- Zn8AuSb16F63 (Cm, #8): rev-vdW-DF2 formation enthalpy -2.3 eV atom⁻¹